First-principles data

When a (130) slab of AlHf3N in Cmcm, orthorhombic is calculated with r2SCAN+rVV10, the surface energy γ is 2.2 J/m2.

When K3Ag(SCN)4 in P21/c is calculated with DFT (r2SCAN), the G is 7 GPa and the tensile modulus is 17 GPa.

We ran Boltzmann equation in r2SCAN on AlCu2GaS4 in I-4, tetragonal and found that its relative coherence contribution to the lattice thermal conductivity at 300 K (BTE, r2SCAN) is 1.00 %, its lattice thermal conductivity anisotropy ratio κ_max/κ_min at 300 K (BTE, r2SCAN) is 1.05, its lattice thermal conductivity along the least conductive direction at 300 K (BTE, r2SCAN) is 7.93 W/mK, its average phonon broadening relative to mode frequency at 300 K from the BTE with the r2SCAN functional is 2.70 % and its orientationally averaged κ_lat at 300 K from r2SCAN is 8.2 W/mK.

We ran DFT (r2SCAN) on ScTi2Sn in Cmcm and found that its magnetic moment is 0.0 Bohr magnetons per atom.